The (100) facet of orthorhombic palladium diselenide (15.8 Å film) was studied in LDA, where its density of states within about 0.2 eV of the Fermi level equals 0.577 states/eV per atom. The (010) facet of CN<sub>3</sub>Zr<sub>4</sub> [C2/m] (4.8 Å film) was studied in GGA-PBE, where its density of states within about 0.2 eV of the Fermi level equals 0.645 states/eV per atom. A sheet of SeTe<sub>3</sub>W<sub>2</sub> [Pm] (3 layers) was studied in optB88-vdW, where its density of states within about 0.2 eV of the Fermi level equals 0.165 states/eV per atom. Within optB88-vdW, the (11-20) surface of WC-type NbN [P-6m2] (8.8 Å film) is found to have a density of states within about 0.2 eV of the Fermi level of 0.571 states/eV per atom.